- gas-phase electron-impact dissociative ionization HNSi + e⁻ → H⁺ + SiN + 2e⁻, parent molecule: iminosilylene: CCSD(T)//ωB97X-D3(BJ) (remark: not checked against measurements) thermochemical threshold energy at 0 K 19.11 eV
- hydrolytic cleavage of the Si–H bond in SiH2(SiH3)-H (a cluster representing silicon) in liquid water, microsolvated by 3 additional waters, in pure water, direct adduct-free channel: ωB97M-V/C-PCM//B3LYP-D4 (remark: this method missed its lab check) Gibbs energy barrier at 25 °C (largest rise from the reactants or any minimum reached first) 139.1 kJ/mol, log10 of the Eyring rate per bond in s⁻¹ (25 °C, in pure water) -11.6
- Si(001)-(2×1):H surface, apart from the reacting sites, reaction NH3(g) → NH2* + H* (dissociative adsorption) at the two atoms of one dimer (bare Si and bare Si), 2.36 nm² supercell: transition-state theory on RPBE//r2SCAN+rVV10 (remark: r2SCAN+rVV10 missed its lab check on barriers) log10 of the rate of crossing the barrier in s⁻¹ (from the gas at 1 Torr, per free site, 600 °C) 3.3, log10 of the rate of crossing the barrier in s⁻¹ (from the gas at 1 Torr, per free site, 800 °C) 3.2, log10 of the rate of crossing the barrier in s⁻¹ (from the gas at 1 Torr, per free site, 1000 °C) 3.1, log10 of the rate constant of crossing the barrier in s⁻¹ (from the adsorbed state, 400 °C) 8.1, log10 of the rate constant of crossing the barrier in s⁻¹ (from the adsorbed state, 600 °C) 9.2, log10 of the rate constant of crossing the barrier in s⁻¹ (from the adsorbed state, 800 °C) 9.9
- a-SiO2 in the dried state (surface concentration of free OH: 1.4/nm²) with Si sites that are strained and exposed, MoCl5 adsorbed on a full inhibitor layer of butanethiol (bound by BuSH → C4H9S* + H*; 0.7 per nm²), in-plane cell area 1.45 nm², pressure of the gas 10 Pa: transition-state theory on rev-vdW-DF2//r2SCAN+rVV10 (remark: not checked against measurements; one patch of a glass that a learned potential made; the slab has a lower form; with estimated vibrations) log10 of the equilibrium fractional coverage by the intact molecule, ignoring reactions (400 °C) -9.5